First-principles data

* AgCu2PS4 (I-42m, No. 121), cadmium replacing copper, 1 out of 8: r2SCAN meta-GGA lattice parameter a 5.558 Å, c-axis length 9.860 Å, ⟨dNN⟩ (dopant site, 4-fold coordination) 2.527 Å, per-atom volume change ΔV/V0 3.338 %
* Ag2Ba2Se3 (P-1, No. 2), neutral silver-on-selenium antisite defect (4-fold site), supercell of 28 atoms: r2SCAN meta-GGA total spin magnetic moment of the cell 1 Bohr magnetons, largest local magnetic moment (spin contribution) 0.077 Bohr magnetons
* Hf2NbS8Sn (P2/m, No. 10): HSE06+D3(BJ) density of states within about 0.4 eV of the Fermi energy 0.197 states/eV per atom
* Co4NiSi5 (P4/m), neutral Si-on-Co antisite, 30-atom cell: r2SCAN meta-GGA maximum host-atom displacement 0.374 Å
* MoCo8 (I4/mmm), (110) surface, 15.8 Å film: MACE-MPA-0 (machine-learned potential) surface energy σ 2.60 J/m²
* Ag2Mg3Rh (P4/mmm, No. 123), (110) slab, 11.2 Å thin film: r²SCAN+SOC density of states within about 0.2 eV of the Fermi energy 0.357 states/eV per atom
* Ga5PAs3Sb (R3m), (11-20) surface, 4.0 Å film: DFT (PBEsol) ionization potential (IP) 5.21 eV
* GaInZn (P-1, No. 2): HSE06 hybrid DFT mean atomic volume 20.3 Å3/atom
* Mo2N4TiV (P3m1, No. 156): MACE-MPA-0 (machine-learned potential) modulus of rigidity (Hill average) 175.1 GPa, Hill Young's modulus EH 453.7 GPa, elastic stiffness c11 582.4 GPa, elastic stiffness c12 234.8 GPa, elastic stiffness c13 240.1 GPa, elastic stiffness c33 749.8 GPa
* AuBr2Rb3 (Immm, No. 71): DFT (PBEsol) modulus of rigidity (Hill average) 6.27 GPa, Hill Young's modulus EH 16.17 GPa, νH 0.290, vL (polycrystal) 2.245 km s⁻¹, aggregate shear-wave velocity VS 1.220 km s⁻¹, Debye temperature from elastic constants 118.2 K
* AgHf2Zn2 (P4/mbm, No. 127): r2SCAN meta-GGA density of states within about 0.4 eV of the Fermi energy 0.561 states/eV per atom
* YB2C (Pbam), (100) surface, 6.7 Å film: r2SCAN meta-GGA work function Φ 3.07 eV